{"compound": "S substituting for Si at the coincidence interface of tetragonal WSi2(110) with Si-terminated 3C-SiC(111)", "system": "one solute atom per 0.71 nm², matched at 4:9 surface cells, rotated by 0.2°, SiC strained by -1.7% and -2.5%", "method": "RPBE", "remark": "not checked against measurements; an idealized interface, with no sites tried inside the SiC", "E_seg,min (from a substitutional site in bulk WSi2, negative if bound) [eV]": -2.38}
{"compound": "substitutional Cl on Si sites at the WSi2(110)/TiN(111) interface (tetragonal WSi2, N-terminated TiN)", "system": "substituting on the most compressed Si site, one solute atom per 0.71 nm², matched at 4:9 surface cells, rotated by 0.2°, TiN strained by 1.2% and 0.4%", "method": "r²SCAN", "remark": "not checked against measurements; an idealized interface, with no sites tried inside the TiN; the solute relaxes over 1 Å off that site", "solute segregation energy, referenced to a substitutional site in bulk WSi2 (negative values favour segregation) [eV]": -1.88}
{"compound": "Cu substituting for W at the (103)[010] symmetric tilt grain boundary in C11b WSi2", "system": "one solute atom per 1.00 nm²", "method": "GGA-PBEsol", "remark": "not checked against measurements", "E_seg,min (from a substitutional site in bulk WSi2, negative if bound) [eV]": -0.81}